Computed values

scandium nickel phosphide ScNi₃P₂ in C2/m, monoclinic | r2SCAN meta-GGA | permittivity at 633 nm (ε1): 3.2 | permittivity at 633 nm (ε2): 18
palladium platinum silver boride PdPtAgB in R3m, rhombohedral | r2SCAN meta-GGA | permittivity at 633 nm (ε1): -7.2 | permittivity at 633 nm (ε2): 18
Rh2PdGe2 in P4/mbm | r2SCAN meta-GGA | permittivity at 633 nm (ε1): -2.2 | permittivity at 633 nm (ε2): 12
intermetallic MgRh₂Zn₂Ga₂ in R-3m, rhombohedral | r2SCAN meta-GGA | permittivity at 633 nm (ε1): 1.4 | permittivity at 633 nm (ε2): 13
Ba4CaTa3O12 in Im-3m | r2SCAN meta-GGA | permittivity at 633 nm (ε1): 2.9 | permittivity at 633 nm (ε2): 0.63
intermetallic Y₂Ni₃CuGa₄ in P-4m2, tetragonal | r2SCAN meta-GGA | permittivity at 633 nm (ε1): -8.9 | permittivity at 633 nm (ε2): 13
bismuth chromium sulfide BiCrS₂ in R-3m, rhombohedral | r2SCAN meta-GGA | permittivity at 633 nm (ε1): 9.8 | permittivity at 633 nm (ε2): 10
intermetallic Rh₂VSn in I4/mmm, tetragonal | r2SCAN meta-GGA | permittivity at 633 nm (ε1): 3.2 | permittivity at 633 nm (ε2): 19